{"formula": "amorphous LaAlO3", "case": "reaction La-O + H2 → La-H + H-O of one molecule with one La-O bond, at one 2.79 Å bond picked for a low transition state, with the attacked La bonded to 6 O, and the leaving O to 4 La at angles of 87°, 127° and 130° to the bond, with the molecule beside it, before it reacts", "xc": "r2SCAN+rVV10", "remark": "a learned potential made the glass", "net charge on the attacked La by Bader partitioning [e]": 2.12, "Bader charge on the leaving O atom [e]": -1.36, "Bader charge on the attacking H atom of the molecule [e]": 0.02, "net Bader charge on the transferring H [e]": -0.05}
{"formula": "diamond cubic Si", "sg": "Fd-3m", "case": "Pt on Si's site next to Se on Si's site, in its lowest form at each charge", "xc": "HSE06", "ΔE_form at ε_vol = -1.5% (hydrostatic), q = +2, E_F at VBM [meV]": 24, "ΔE_form at ε_vol = +1.5% (hydrostatic), q = +2, E_F at VBM [meV]": -25, "ΔE_f at -2% biaxial strain in the (001) plane, lowest-energy defect orientation, q = +2, E_F = E_VBM [meV]": 169, "ΔE_f at +2% biaxial strain in the (001) plane, lowest-energy defect orientation, q = +2, E_F = E_VBM [meV]": 243, "strain-induced shift in formation energy for the lowest-energy defect orientation, uniaxial stress along [110], -1% strain, q = +2, E_F = E_VBM [meV]": 90, "strain-induced shift in formation energy for the lowest-energy defect orientation, uniaxial stress along [110], +1% strain, q = +2, E_F = E_VBM [meV]": 0}
{"formula": "missing O atom with N added, near the boundary of amorphous SiO2 on amorphous InGaZnO4", "case": "3.1 Å from interface 2 on the amorphous InGaZnO4 side", "xc": "HISS", "remark": "one site in one model; a metastable level in HSE06; the glass itself may hold the carrier; the defect moves or rebonds away from this site; includes a wider rearrangement of the stack; an unsure charge correction; its depth differs with its charge; the same calculation in HSE06 missed its lab check", "E_t − E_v (+4/+3), a-InGaZnO4 [eV]": 3.43}
{"formula": "O vacancy near the interface between amorphous HfO2 and monolayer WS2, HfO2 on top", "case": "6.1 Å into the amorphous HfO2 from interface 1, total charge 0, reaction: the O vacancy + H2 → 2 H on its cations", "xc": "HISS", "remark": "one path at one site in one model; the H2 is bound to the site; not checked against measurements", "initial-state energy relative to the isolated neutral site and gas-phase H2 [eV]": 0.32, "E_TS relative to neutral site + H2(g) [eV]": 0.48, "energy of the reaction-path end point relative to the neutral site and H2 at infinite separation [eV]": -1.42}
{"formula": "non-crystalline In–Ga–Zn oxide with [In]:[Ga]:[Zn] = 2:1:2", "case": "Zn atom (neighbours O at 1.87, 1.94, 1.99 and 2.23 Å; nearest metal Zn at 2.62 Å), pristine structure from quench run 5", "xc": "r2SCAN ΔSCF", "remark": "not checked against measurements; a learned potential made the glass", "Zn 2p core-level binding energy shift relative to the Zn average in the defect-free film [eV]": 0.27}
{"formula": "SiH3N(CH3)2* dissociation into N(CH3)2* and SiH3* on Mo(111)", "xc": "optB88-vdW//rev-vdW-DF2", "remark": "the same calculation in rev-vdW-DF2 missed its lab check; it probably has a faster way to split; no saddle was found on the path", "E_a along the proposed path (from the adsorbed reactant) [eV]": 0.42, "maximum energy along the proposed reaction path, relative to the gas-phase reactant [eV]": -1.82}
{"formula": "one extra H2O molecule (intact or dissociated into two OH groups) in amorphous In-Ga-Zn-O (In:Ga:Zn = 1:4:1)", "case": "at a site beside a void where it rests at charge 0 as two hydroxyls, with O bonded to Zn at 2.01 Å, Zn at 2.08 Å, In at 2.17 Å, and O bonded to Ga at 1.98 Å, Ga at 1.98 Å, Fermi level at the conduction band minimum, against water vapour", "xc": "DD-PBE0", "remark": "a learned potential made the glass; not checked against measurements, and a related check on crystals missed; without dispersion; one site in one model", "E^f (q = 0) [eV]": -0.18}
{"formula": "amorphous In-Zn oxide (In:Zn = 5:1)", "case": "O atom (bonded to 3 In at 2.06 to 2.15 Å), defect-free, quenched sample 3", "xc": "r2SCAN with semicore states", "remark": "such values missed their lab check; a learned potential made the glass", "nuclear quadrupole coupling constant C_Q of ¹⁷O [MHz]": 5.12}
{"formula": "amorphous InGaZnO4 quenched at 3 K/ps", "case": "O atom (bonded to 1 In, 1 Ga and 1 Zn; 2.24 Å from the defect) at an O vacancy (charge +2; the missing O was bonded to 1 In, 1 Ga and 1 Zn; nearest metals In at 2.1 Å, Ga at 2.4 Å, Zn at 2.7 Å, Ga at 3.6 Å and Ga at 3.7 Å)", "xc": "r2SCAN", "remark": "such values missed their lab check; a learned potential made the glass; includes a lasting rearrangement of the glass", "nuclear quadrupole coupling constant C_Q of ¹⁷O [MHz]": 5.29, "EFG asymmetry parameter η": 0.68}
{"formula": "cubic La2O3", "sg": "Ia-3", "case": "Al on La's site, on the 24d site with 6 O neighbours at a mean 2.45 Å", "xc": "r2SCAN with HSE06 band edges", "remark": "the carriers may be the host's own; r2SCAN misplaces the host's 4f levels; the host's gap may be too narrow; the carriers probably lie mostly on the host's atoms", "acceptor level (-1/0) above E_v [eV]": 4.54, "acceptor level (-1/0) below E_c [eV]": 0.38}
{"formula": "otherwise clean GaAs(110), strained by −1.5% in its plane", "case": "reaction H* + H* → H2(g) (recombinative desorption) at two bonded surface atoms (Ga-H and As-H), 1.31 nm² cell", "xc": "transition-state theory on HSE06-D3(BJ)//r2SCAN+rVV10", "remark": "r2SCAN+rVV10 missed its lab check on barriers; a higher saddle may lie on the way", "log₁₀ of the first-order rate constant for barrier crossing at 400 °C, in s⁻¹": 3.0, "log₁₀ of the first-order rate constant for barrier crossing at 550 °C, in s⁻¹": 4.8, "log₁₀ of the first-order rate constant for barrier crossing at 700 °C, in s⁻¹": 6.1}
{"formula": "substrate-free Hf0.5Zr0.5O2 film 6 cation layers thick, cut parallel to the (001) plane of the antipolar Pbca crystal", "case": "indexed on a 10.0 × 5.2 × 5.1 Å cell, Hf and Zr in alternate planes, bare, doped with 1 Ti for Hf per 53 Å² cell, dopants in the second cation layer", "xc": "r2SCAN+rVV10", "remark": "not checked against measurements; includes a lasting rearrangement of the host", "energy to dissolve rutile TiO2 in the host and precipitate monoclinic HfO2 [eV per Ti]": 0.317, "doping-induced shift of the dopant-side vacuum level relative to the far-side vacuum level [eV]": 0.76}